{"formula": "gaseous Os(PF3)5", "xc": "PBE0-D3(BJ)", "shortest Os-P distance (centre to ligand) [Å]": 2.221, "longest Os-P distance (centre to ligand) [Å]": 2.250, "intrinsic atomic orbital charge on the central Os [e]": -0.31, "Bader charge on the central Os [e]": -0.10}